First-principles data

Nb12Bi3Sb (niobium bismuth antimonide) (Pmmm) by r2SCAN meta-GGA -> C11 312 GPa, C12 101 GPa, C13 102 GPa, C22 312 GPa, C23 101 GPa, C33 311 GPa
PtCu2Y2SrBa2O10 (C2/m) by r2SCAN meta-GGA -> C11 252 GPa, C12 78.1 GPa, C13 91.3 GPa, C22 232 GPa, C23 54.5 GPa, C33 147 GPa
Hf-Zr-Zn compound Hf2ZrZn6 (P6/mmm) by r2SCAN meta-GGA -> C11 232 GPa, C12 57.2 GPa, C13 83.4 GPa, C33 172 GPa, C44 85.8 GPa
Ta-Au compound Ta5Au (Cmmm) by r2SCAN meta-GGA -> C44 52.9 GPa, C55 73.0 GPa, C66 83.7 GPa
LaRhCu4 (Cmmm) by r2SCAN meta-GGA -> C11 184 GPa, C12 105 GPa, C13 81.9 GPa, C22 187 GPa, C23 90.1 GPa, C33 234 GPa
Ca-Au-Zn compound Ca3AuZn2 (P4/mmm) by r2SCAN meta-GGA -> C11 62.8 GPa, C12 33.6 GPa, C13 31.3 GPa, C33 61.1 GPa, C44 26.7 GPa, C66 28.7 GPa
Sc4RuIr (P4/mmm) by r2SCAN meta-GGA -> C11 146 GPa, C12 60.6 GPa, C13 54.7 GPa, C33 94.2 GPa, C44 42.7 GPa, C66 33.8 GPa
Sc-Ru-Ga compound Sc2RuGa8 (P4/mmm) by r2SCAN meta-GGA -> C11 174 GPa, C12 36.0 GPa, C13 65.4 GPa, C33 173 GPa, C44 53.8 GPa, C66 38.2 GPa